1. CmAs (space group Fm-3m): r²SCAN+rVV10 log moment slope with log volume 0.01, hydrostatic bulk modulus 76.7 GPa
2. monoclinic Ru$_{6}$V$_{5}$Si (space group No. 10): r2SCAN log moment slope with log volume 2.96, hydrostatic bulk modulus 267 GPa
3. orthorhombic CrGdB$_{4}$ (space group No. 55): r2SCAN log moment slope with log volume 0.51, hydrostatic bulk modulus 197 GPa
4. GdCuAl3 (space group I4mm): r2SCAN log moment slope with log volume 0.04, hydrostatic bulk modulus 92.3 GPa